crystal	space group	system	functional	remark	result	lab value
Ag2Al4CuIr	No. 156	ε_[11-20] = -1.6%, uniaxial	OFR2	-	density of states N(E) averaged over approximately E_F ± 0.2 eV 0.231 states/eV per atom	-
iron(II) telluride (FeTe)	No. 194	-	r²SCAN	-	density of states N(E) averaged over approximately E_F ± 0.2 eV 0.846 states/eV per atom; ⟨v_F⟩ 3.598 10⁵ m/s; spin polarization around the Fermi energy -42.56 %; maximum spin magnetic moment on a single atom 2.893 μB	FeTe (P4/nmm): ordered moment = 2 μB (for Fe)
Ba2Sb	No. 139	ε_[110] = -1%, uniaxial	GGA-PBEsol	doubtful	density of states N(E) averaged over approximately E_F ± 0.2 eV 0.695 states/eV per atom	-
CrIr3Mn3V	No. 187	-	r²SCAN	doubtful: a missing or small moment may come from starting with too little spin, or none	density of states N(E) averaged over approximately E_F ± 0.2 eV 1.278 states/eV per atom	-
NiV	No. 11	ε_[010] = -1.6%, uniaxial	LDA	-	density of states N(E) averaged over approximately E_F ± 0.2 eV 1.237 states/eV per atom; ⟨v_F⟩ 2.494 10⁵ m/s; E(ε) − E(0) 2.858 meV atom⁻¹; uniaxial tensile stress (negative in compression) -5.296 GPa	-
AgGeRh2	No. 123	-	r²SCAN+rVV10	-	density of states N(E) averaged over approximately E_F ± 0.2 eV 0.618 states/eV per atom; ⟨v_F⟩ 3.001 10⁵ m/s	-
RuTaW4	No. 164	-	HSE06	-	density of states N(E) averaged over approximately E_F ± 0.2 eV 0.543 states/eV per atom	-
Mg3Cu2In	P4/mmm	on the lattice of Mg3Au2In	HSE06	-	density of states N(E) averaged over approximately E_F ± 0.2 eV 0.296 states/eV per atom	-
MgTaAu2	P4/mmm	on the lattice of MgTaIr2	mBEEF	-	density of states N(E) averaged over approximately E_F ± 0.2 eV 0.514 states/eV per atom; ⟨v_F⟩ 6.974 10⁵ m/s	-
La4P3Se	No. 139	keeping the Y4P3Se lattice	GGA-PBEsol	-	density of states N(E) averaged over approximately E_F ± 0.2 eV 0.256 states/eV per atom	-
tin arsenide (SnAs)	No. 194	keeping the AlAs lattice	HSE06	-	density of states N(E) averaged over approximately E_F ± 0.2 eV 0.230 states/eV per atom; ⟨v_F⟩ 11.85 10⁵ m/s	-
B2 CuSc	-	-	LDA	-	density of states N(E) averaged over approximately E_F ± 0.2 eV 0.655 states/eV per atom; ⟨v_F⟩ 4.956 10⁵ m/s	-
CaGaNSi	No. 129	-	LDA	-	density of states N(E) averaged over approximately E_F ± 0.2 eV 0.172 states/eV per atom	-
ordered Ge0.5Sn0.5TaC	No. 119	-	GGA-PBEsol	-	density of states N(E) averaged over approximately E_F ± 0.2 eV 0.826 states/eV per atom	-
Co2Sn3Pb	Fmm2	at 8 GPa	r²SCAN+SOC	-	density of states N(E) averaged over approximately E_F ± 0.2 eV 0.444 states/eV per atom	-
Ge2RuV5	No. 115	-	LDA	-	density of states N(E) averaged over approximately E_F ± 0.2 eV 0.538 states/eV per atom	-